{"formula": "Ti-Al compound TiAl3", "sg": "No. 139", "case": "phosphorus interstitial (P(i)), most favorable site, P coordination: 5 Al + 4 Ti, host Al off-lattice", "xc": "r²SCAN", "Bader charge on P [e]": -3.01, "QTAIM atomic basin volume of P [Å³]": 25.2}
{"formula": "Pt-Al compound PtAl2", "sg": "No. 225", "case": "phosphorus interstitial (P(i)), energetically preferred kick-out site, P on the Pt site with the Pt atom pushed off-lattice, P coordinated by 8 Al", "xc": "r²SCAN", "Bader charge on P [e]": -2.49, "QTAIM atomic basin volume of P [Å³]": 29.2}